| Compound | Symmetry | Functional | ΔE_f [eV/atom] | experimental value |
|---|---|---|---|---|
| NiGa2Se4 | No. 1 | DFT-r2SCAN | -0.6 | - |
| Mg2Au6Ga | No. 136 | DFT-r2SCAN | -0.4 | - |
| Rb6MnTe4 | No. 186 | r2SCAN+rVV10 | -1.2 | - |
| PaV3O6 | No. 146 | r2SCAN+U | -2.9 | - |
| Y3Ru2Ge2 | No. 57 | DFT-r2SCAN | -0.8 | - |
| YSc2Pt | No. 71 | DFT-r2SCAN | -0.7 | - |
| Ba2AuP | No. 160 | r2SCAN+rVV10 | -1.0 | - |
| C2H5N4O3PZn | No. 14 | r2SCAN+rVV10 | -0.8 | - |
| LiSi2BO6 | No. 4 | DFT-r2SCAN | -2.8 | - |
| BaNiIr2 | No. 166 | DFT-r2SCAN | -0.2 | - |
| Na3LiMo2O8·6H2O | No. 161 | DFT-r2SCAN | -1.6 | - |
| YScB4 | Immm | DFT-r2SCAN | -0.7 | - |
| PrTi2Al20 | No. 227 | DFT-r2SCAN | -0.2 | - |
| Na3NpTi2Te6 | C2/m | r2SCAN+rVV10 | -1.1 | - |
| hexagonal Na3Bi | P63/mmc | r2SCAN+rVV10 | -0.5 | formation enthalpy -190.5 kJ/mol |
| C26H22CuN4O10 | No. 2 | r2SCAN+rVV10 | -0.2 | - |
| Pt12Ga3Si | No. 123 | DFT-r2SCAN | -0.4 | - |
| La3PdAg2 | No. 65 | DFT-r2SCAN | -0.4 | - |
| Na2BaTa2O7 | No. 139 | DFT-r2SCAN | -2.9 | - |
| Sr2PdSnO6 | No. 14 | DFT-r2SCAN | -2.0 | - |
| KTaI6 | No. 216 | r2SCAN+rVV10 | -0.8 | - |
| ScWB4 | No. 191 | DFT-r2SCAN | -0.6 | - |
| GeSbSe | Pnna | r2SCAN+rVV10 | -0.1 | - |
| Ce2AgO2Se2 | P-4m2 | DFT-r2SCAN | -2.5 | - |